Simulation summary

Within r2SCAN meta-GGA, cubic Fe1 Ni1 Ti2 in Fm-3m is found to have a maximum local magnetic moment of 1.59 Bohr magnetons, a μ_0M_s of 0.23 T, a magnitude of the spin polarization at the Fermi level of 22 % and a FM stabilisation energy against the most favourable competing order of 15 meV per magnetic atom. orthorhombic Nb2 O7 Rh1 in C2221 was studied in r²SCAN+rVV10 (remark: the magnetic order is undecided), where its maximum local magnetic moment equals 0.47 Bohr magnetons, its μ_0M_s equals 0.10 T, its magnitude of the spin polarization at the Fermi level equals 88 % and its FM stabilisation energy against the most favourable competing order equals 0.0 meV per magnetic atom. orthorhombic Co1 Fe1 Si1 Ti2 in Imm2 was studied in r2SCAN meta-GGA, where its maximum local magnetic moment equals 1.83 Bohr magnetons, its μ_0M_s equals 0.24 T, its magnitude of the spin polarization at the Fermi level equals 18 % and its FM stabilisation energy against the most favourable competing order equals 22 meV per magnetic atom. Within r²SCAN+rVV10, tetragonal Mn4 Sn1 Te2 in I4/mmm is found to have a maximum local magnetic moment of 4.20 Bohr magnetons, a μ_0M_s of 0.00 T and a FM stabilisation energy against the most favourable competing order of -288 meV per magnetic atom. Within r²SCAN+U, Y2VMoO6 in R3 is found to have a maximum local magnetic moment of 1.69 Bohr magnetons, a μ_0M_s of 0.00 T and a FM stabilisation energy against the most favourable competing order of -23 meV per magnetic atom. Within r2SCAN meta-GGA, triclinic Cu1 F6 Sr1 in P-1 is found to have a maximum local magnetic moment of 0.55 Bohr magnetons, a μ_0M_s of 0.00 T and a FM stabilisation energy against the most favourable competing order of -5 meV per magnetic atom. cubic Au3 Ta1 in Pm-3m was studied in r²SCAN+rVV10, where its maximum local magnetic moment equals 1.05 Bohr magnetons, its μ_0M_s equals 0.00 T, its magnitude of the spin polarization at the Fermi level equals 0.00 % and its FM stabilisation energy against the most favourable competing order equals -30.9 meV per magnetic atom. hexagonal Co3 Ni1 in P63/mmc was studied in DFT (PBEsol), where its maximum local magnetic moment equals 1.68 Bohr magnetons, its μ_0M_s equals 1.54 T, its magnitude of the spin polarization at the Fermi level equals 51 % and its FM stabilisation energy against the most favourable competing order equals 94 meV per magnetic atom. CrRuO5 in P-421m was studied in r²SCAN+rVV10, where its maximum local magnetic moment equals 1.87 Bohr magnetons, its μ_0M_s equals 0.30 T and its magnitude of the spin polarization at the Fermi level equals 97 %. tetragonal Fe1 Re1 in P4/nmm was studied in r2SCAN meta-GGA, where its maximum local magnetic moment equals 2.76 Bohr magnetons, its μ_0M_s equals 1.20 T, its magnitude of the spin polarization at the Fermi level equals 0.00 % and its FM stabilisation energy against the most favourable competing order equals 13 meV per magnetic atom. orthorhombic Fe2 H1 Rh2 in Cmce was studied in r2SCAN meta-GGA, where its maximum local magnetic moment equals 3.17 Bohr magnetons, its μ_0M_s equals 1.67 T, its magnitude of the spin polarization at the Fermi level equals 58 % and its FM stabilisation energy against the most favourable competing order equals 18 meV per magnetic atom. Within HSE06 hybrid DFT, orthorhombic Bi1 O6 Os1 Ti1 in Pna21 is found to have a maximum local magnetic moment of 1.35 Bohr magnetons, a μ_0M_s of 0.00 T and a FM stabilisation energy against the most favourable competing order of -46 meV per magnetic atom. Within r²SCAN+rVV10, triclinic Bi1 Nb1 Sb1 Se6 in P-1 is found to have a maximum local magnetic moment of 0.25 Bohr magnetons and a μ_0M_s of 0.00 T. orthorhombic Be1 Co1 W1 in Imma was studied in r2SCAN meta-GGA, where its maximum local magnetic moment equals 1.56 Bohr magnetons, its μ_0M_s equals 0.59 T, its magnitude of the spin polarization at the Fermi level equals 37 % and its FM stabilisation energy against the most favourable competing order equals 48 meV per magnetic atom. Within r2SCAN meta-GGA, triclinic Ba1 Cr2 S5 Sn1 in P-1 is found to have a maximum local magnetic moment of 2.79 Bohr magnetons, a μ_0M_s of 0.00 T and a FM stabilisation energy against the most favourable competing order of -2 meV per magnetic atom. orthorhombic Ca5 La3 N12 Ni2 Ti4 in Amm2 was studied in r2SCAN meta-GGA (remark: the magnetic order is undecided), where its maximum local magnetic moment equals 0.55 Bohr magnetons, its μ_0M_s equals 0.03 T, its magnitude of the spin polarization at the Fermi level equals 79 % and its FM stabilisation energy against the most favourable competing order equals 0.0 meV per magnetic atom.